formula & system & functional & remark & result \\
\hline
bare rutile TiO2(110) & ordered monolayer of the phosphonic acid C11H25O4P (R-PO(OH)2 → RPO3H* + H*, R = 11-hydroxyundecyl, H* on a surface anion), 2.61 molecules per nm², 1 per cell & r2SCAN+rVV10 on rev-vdW-DF2 geometries & not checked against measurements; sensitive to the slab's thickness & reaction energy per molecule (from the uncoated surface and the gas, negative if favourable) -3.75 eV \\
bare GaN(10-10) surface & ordered monolayer of the carboxylic acid C13H26O2 (R-COOH → RCOO* + H*, R = dodecyl, H* on a surface anion), 3.04 × 10¹⁴ molecules/cm², 1 per cell & rev-vdW-DF2 & not checked against measurements & reaction energy per molecule (from the uncoated surface and the gas, negative if favourable) -4.29 eV; reaction energy per area (from the uncoated surface and the gas, negative if favourable) -13.1 eV/nm² \\